- C15 Au₂Bi, 4 GPa: PBEsol bulk elastic modulus 144 GPa
- B3P2Sb (I-4m2): PW91+SOC calculated minimum vertical band gap 0.402 eV
- H-phase Ti₂CS, (0001) in-plane biaxial strain of +2%: PBEsol e-ph resistivity at room temperature (I ∥ ab) 16.21 μΩ cm, phonon resistivity ρ_ph parallel to c at room temperature 21.57 μΩ cm, EPC constant λ 0.117, electron MFP at room temperature 18.33 nm; vs expt.: unstrained Ti2CS (211 MAX phase, P63/mmc): resistivity = 52 μΩ cm (300 K); unstrained Ti2CS (MAX phase, P63/mmc): resistivity = 52 μΩ cm (300 K, residual resistivity ratio 2.3)
- magnesium nickel arsenide (MgNiAs) (#216): PET-OMAD-S (machine-learned potential) bulk elastic modulus 105 GPa
- silver nitrate (#167), in the NaNO₃ lattice: LDA calculated minimum vertical band gap 1.465 eV
- zinc silicon nitride (#156), +2% biaxial strain in (10-10), no Poisson relaxation: HSE06 calculated minimum vertical band gap 1.784 eV
- Nb2CGa MAX phase (P63/mmc): PBEsol average volume per atom 14.2 Å^3/atom
- hcp rhenium, (0001) in-plane biaxial strain of -1.2%: PET-MAD-S 1.6 (machine-learned potential) ΔE vs. the undeformed cell 7.009 meV atom⁻¹, mean in-plane stress σ_∥ (positive = tensile) -6.426 GPa